Calculated properties

Task: estimate the ωB97M-V/SMD//B3LYP-D4 result for wet-chemical oxidation of the Ge-Ge bond in the germanium model cluster GeH2(GeH3)-GeH3 by aqueous H2O2 containing HF (3 more explicit waters, c(etchant) = 1 mol/L, etchant preassembled, oxidation in one step) (remark: this method missed its lab check; probably too high, as this functional overestimates saddles with a long O-O bond).
Answer: electronic energy of the transition state relative to the separated reactants (2 Ge-O bonds form, Ge-Ge breaks, O-O breaks and 2 H transfers) 125.3 kJ/mol